At the PBEsol on HSE06 geometries level, the In–H complex (In(Sn)–H(i)) in rutile tin dioxide (P4_2/mnm) (charge +1, spin 1/2, about C1 symmetry, nucleus: Sn with 6 O at 2.04 to 2.09 Å, 4.78 Å from the atom with the most spin) (remark: the isotropic part lacks core polarization) shows a ¹¹⁹Sn isotropic hyperfine parameter of 28.5 MHz and an axial component b of the tin-119 hyperfine tensor (A∥ = A_iso + 2b) of -0.25 MHz.